Calculations on Ba4PtP [P2/m] with PBEsol yield a wavenumber of the lowest-lying optical phonon at the Brillouin zone centre (negative if imaginary) of 44.90 cm^-1.
Calculations on TiPt2Se5Te [Cm] with rVV10 yield a wavenumber of the lowest-lying optical phonon at the Brillouin zone centre (negative if imaginary) of 36.55 cm^-1.
Calculations on InMnGaF6 [P312] with HSE06 yield a wavenumber of the lowest-lying optical phonon at the Brillouin zone centre (negative if imaginary) of 47.82 cm^-1.
With MACE-MPA-0 (machine-learned potential), we obtain for BaAuZn2Ga [I4mm] a wavenumber of the lowest-lying optical phonon at the Brillouin zone centre (negative if imaginary) of 51.36 cm^-1.